DFT results

Crystal & Space group & Functional & Result \\
\hline
Cu$_3$RhMg$_2$ & R$\bar{3}$m & r2SCAN & field gradient Vzz (Cu) -7.42 ×10²¹ V/m²; field gradient's asymmetry (Cu) 0.20; quadrupole coupling size (Cu) 39.4 MHz; highest NQR line (Cu) 19.9 MHz \\
ScNi$_2$AsO$_6$ & R3 & r2SCAN+U & bulk over shear modulus 1.98; longitudinal sound speed 7.88 km/s; transverse sound speed 4.33 km/s; mean sound speed 4.82 km/s; Debye temperature 664 K; minimum lattice thermal conductivity 2.0 W/(m K) \\
Ag$_4$La$_3$Si$_4$ & Immm & r2SCAN & states at the Fermi level 0.28 per eV per atom \\
GaZnBa & P$\bar{1}$ & r2SCAN & nearest neighbours (Zn–Ga) 2.45 Å; nearest neighbours (Ba–Zn) 3.44 Å \\
Zn$_2$CuLa$_2$ & C2/m & r2SCAN & width of hyperbolic range 0.00 eV; mean interband ε2 from 800 to 2500 nm 50 \\
Li$_2$FeAsO$_7$C & P2$_1$/m & r2SCAN+U & nearest neighbours (C–O) 1.26 Å; nearest neighbours (As–O) 1.67 Å; nearest neighbours (Fe–O) 1.95 Å; nearest neighbours (Li–O) 2.01 Å \\
IrOCl$_3$ & P4$_2$/mnm & r2SCAN+rVV10 & nearest neighbours (Ir–O) 1.83 Å; nearest neighbours (Ir–Cl) 2.29 Å \\
FeAgO$_2$ & C2/c & r2SCAN+U & formation energy -1.11 eV/atom \\
In$_2$EuSe$_2$S$_2$ & Cccm & r2SCAN+rVV10 & theoretical band gap 0.19 eV \\
CoFe$_6$ & R$\bar{3}$ & r2SCAN & magnetisation 2.54 T; spin polarisation at Fermi level -61 % \\
V2Br3Cl & C2/m & r2SCAN+U+rVV10 shifted to the HSE06 gap & refractive index at long wavelengths 1.94; electronic permittivity 3.75; refractive index at 589 nm 1.98; birefringence at long wavelengths 0.064; birefringence at 589 nm 0.072; Abbe number 32 \\
In$_4$PtRhLa$_2$ & Amm2 & r2SCAN & reflectance (450 nm) 53 %; reflectance (550 nm) 53 %; reflectance (633 nm) 54 %; reflectance (650 nm) 54 % \\